{"formula": "reaction Mo(N(CH3)2)* → Mo* + N(CH3)2* on Mo(110) precovered with 10.7 O per nm²", "case": "A = 1.12 nm²", "xc": "harmonic transition-state theory on r2SCAN+rVV10//rev-vdW-DF2", "remark": "the same calculation in rev-vdW-DF2 missed its lab check on clean surfaces' barriers; the layer rearranges into a higher form than its reference, and a lower one may exist; the layer has a lower arrangement that the search missed; the barrier may be too high, as the path starts above the reactants' lowest state", "lg(k_fwd/s⁻¹) at 200 °C": -3.5, "lg(k_fwd/s⁻¹) at 300 °C": -0.6, "lg(k_fwd/s⁻¹) at 400 °C": 1.4}
{"formula": "surface reaction CH₃CNHCH_ads → CH₃CNHC_ads + H_ads on single-crystal Ru(101̄5)", "xc": "harmonic transition-state theory on rev-vdW-DF2", "remark": "this method missed its lab check on barriers", "lg(k_fwd/s⁻¹) at 200 °C": 10.0, "lg(k_fwd/s⁻¹) at 300 °C": 10.6, "lg(k_fwd/s⁻¹) at 400 °C": 11.0, "lg(k_rev/s⁻¹) at 300 °C, site-normalised, unit coverages": 2.9}
{"formula": "reaction Rh(chd)* + O* → Rh* + cyclo[CH(O)CH2CH2CHCHCH]* on Rh(111)", "case": "chd: 1,3-cyclohexadiene", "xc": "harmonic transition-state theory on RPBE//rev-vdW-DF2", "remark": "the saddle is only one stage's, and another may be higher; DFT didn't follow the whole path", "log10 of the site-normalized forward rate constant in s⁻¹ at unit coverages, 200 °C": -12.1, "log10 of the site-normalized forward rate constant in s⁻¹ at unit coverages, 300 °C": -7.9, "log10 of the site-normalized forward rate constant in s⁻¹ at unit coverages, 400 °C": -5.0, "lg(k_rev/s⁻¹) at 300 °C, site-normalised, unit coverages": 4.4}